- Ni2InTe [Pbcm]: DFT-r2SCAN maximum ρλ over the transport axes 16.9 ×10⁻¹⁶ Ω m²
- Na3PoS2 [Ibam]: r²SCAN+rVV10 wavelength at the reflectance minimum 440 nm, reflectivity at the bottom of the spectral dip 23 %
- K3Pm2TmSe6 [C2/m]: r²SCAN+rVV10 shifted to the HSE06 gap (remark: 4f levels left out) E_onset (direct absorption, α = 1/μm) 3.38 eV, calculated excess of the optical onset over the energy gap 0.71 eV, E_onset (direct absorption, α = 10/μm) 3.50 eV, direct-transition absorption coefficient α(589 nm) 0.00 per μm, ideal solar cell efficiency for a 0.5 μm thick absorber with direct absorption only 1.5 %
- monoclinic BaPt2Si2 [C2/m, no. 12]: DFT-r2SCAN mean atomic volume 22 Å³ per atom